DFT results

| Formula | Space group | Case | Theory | Remark | Result |
|---|---|---|---|---|---|
| Co2HfSi2 | I4/mmm, no. 139 | +1.5% isotropic strain within the (100) plane | r2SCAN | - | cell parameter along the c axis 9.697 angstrom; mass density 8.799 g/cc; average nearest-neighbour interatomic distance 2.353 angstrom; minimum first-shell distance around Co 2.223 angstrom; distance from cobalt to the furthest atom in its first coordination sphere 2.241 angstrom; ε⊥ (normal to the (100) plane) -1.154 % |
| Cd2Zn2SeTe3 | Cm | - | HSE06 | - | conduction-band effective mass 0.11 m_e |
| MgCdSe2 | R3m, no. 160 | - | HSE06 | doubtful: it includes the strain energy of another functional's geometry | ΔEf -1.08 eV atom⁻¹ |
| SrMgIrGa | R3m, no. 160 | constrained to the SrMgNiGa lattice | PBEsol | - | bulk resistivity at room temperature 37.1 uOhm cm |
| Hg2Zn2Se3Te | C2, no. 5 | - | PBE0 | - | atomic volume 27.4 Å^3/atom |
| MnCo4Al2In | Pmmm, no. 47 | - | LDA+SOC | - | theoretical energy gap 0.00 eV |
| strontium hexafluorotitanate (SrTiF6) | Fm-3m, no. 225 | - | PBEsol | doubtful | conduction-band effective mass 4.87 m_e |
| ZrTi3N2 | Imma | - | MS-PBEl | - | atomic volume 13.4 Å^3/atom |